Simulation summary

Calculations on MnPd4Ag (space group Pmmm) with r2SCAN yield a ΔHf of -0.23 eV/atom. With r2SCAN+rVV10, we obtain for monoclinic Ba2YIn2Bi4 (space group C2/m) a ΔHf of -0.77 eV/atom. With r2SCAN+rVV10, we obtain for Ba2GeS4 (space group Ama2) a ΔHf of -1.69 eV/atom. With r2SCAN, we obtain for Ag2Hg7P8Br6 (space group C2/m) a ΔHf of -0.32 eV/atom. Calculations on orthorhombic NiSbO(PO4)2 (space group Pnma) with r2SCAN+U yield a ΔHf of -1.88 eV/atom. Calculations on tetragonal MnRhPtIn (space group I-4m2) with r2SCAN yield a ΔHf of -0.60 eV/atom. With r2SCAN, we obtain for hexagonal ScHf2Ti3 (space group P-62m) a ΔHf of 0.07 eV/atom. Calculations on orthorhombic Sr6Mg2In (space group Fmmm) with r2SCAN yield a ΔHf of -0.15 eV/atom. With r2SCAN+rVV10, we obtain for C3H10Cl2N2O4 (space group P-1) a ΔHf of -0.20 eV/atom. Calculations on antiperovskite Tm3InN with r2SCAN yield a ΔHf of -1.22 eV/atom. With r2SCAN, we obtain for monoclinic YMg11Pt (space group C2/m) a ΔHf of -0.20 eV/atom. Calculations on cubic Zr3Zn3O (space group Fd-3m) with r2SCAN yield a ΔHf of -1.07 eV/atom. With r2SCAN+U, we obtain for Cu3MnO6 (space group Cmmm) a ΔHf of -1.00 eV/atom. With r2SCAN, we obtain for orthorhombic YSc3Se4 (space group Cmmm) a ΔHf of -1.84 eV/atom. Calculations on cubic ordered TiTa0.5Nb0.5 (space group F-43m) with r2SCAN yield a ΔHf of 0.04 eV/atom. Calculations on monoclinic Ca2TiRuO6 (space group P2_1/c) with r2SCAN yield a ΔHf of -2.76 eV/atom. Calculations on K3V2Br2F5 (space group I4/mmm) with r2SCAN+U yield a ΔHf of -2.65 eV/atom. Calculations on orthorhombic Pd8In2P (space group Immm) with r2SCAN yield a ΔHf of -0.50 eV/atom. With r2SCAN, we obtain for tetragonal TiPd2 (space group I4/mmm) a ΔHf of -0.65 eV/atom. Calculations on Zr2TiIn (space group C2/m) with r2SCAN yield a ΔHf of -0.22 eV/atom. Calculations on CaYZn4 (space group Immm) with r2SCAN yield a ΔHf of -0.37 eV/atom. Calculations on monoclinic Tl2PbPu3O12 (space group C2) with r2SCAN yield a ΔHf of -2.06 eV/atom. Calculations on orthorhombic GdCo2SiC (space group Cmcm) with r2SCAN yield a ΔHf of -0.51 eV/atom. Calculations on RbMnNpO6 (space group P312) with r2SCAN yield a ΔHf of -2.33 eV/atom.